DFT results

compound & symmetry & system & theory & remark & result \\
\hline
alpha-MoSi2 & I4/mmm & (001) surface, 3.9 Å film & vdW-DF-cx & doubtful: it includes the strain energy of another functional's geometry & surface energy 2.70 J/m² \\
TiNbB2 & Amm2, #38 & - & r²SCAN & - & calculated band gap 0.00 eV \\
SnPb2SiCGe3(010) surface & Amm2, #38 & slab thickness = 16.6 Å & PBEsol & - & mean distance to the nearest neighbour 2.352 Å; distance between the film's outermost nuclei 17.42 Å; shortest distance between two atoms 2.245 Å \\
Al4N3F3 & C2 & (100) surface, 8.2 Å film & HSE06@PBE & - & calculated band gap 3.70 eV \\